| crystal | symmetry | method | result |
|---|---|---|---|
| Ta2NbTe6 | #12 | r2SCAN+rVV10 | mean Bader effective charge Q_B of Ta 1.28 e; mean Bader effective charge Q_B of Nb 1.05 e; mean Bader effective charge Q_B of Te -0.60 e |
| Mn2RuRh | #123 | r2SCAN | mean Bader effective charge Q_B of Mn 0.76 e; mean Bader effective charge Q_B of Ru -0.68 e; mean Bader effective charge Q_B of Rh -0.83 e |
| NaTl2SbCl6 | #14 | r2SCAN+rVV10 | mean Bader effective charge Q_B of Na 0.88 e; mean Bader effective charge Q_B of Tl 0.77 e; mean Bader effective charge Q_B of Sb 1.71 e; mean Bader effective charge Q_B of Cl -0.69 e |
| bonshtedtite (Na3Fe(CO3)(PO4)) | - | r2SCAN+U | mean Bader effective charge Q_B of Na 0.89 e; mean Bader effective charge Q_B of Fe 1.51 e; mean Bader effective charge Q_B of C 2.33 e; mean Bader effective charge Q_B of P 3.87 e; mean Bader effective charge Q_B of O -1.48 e |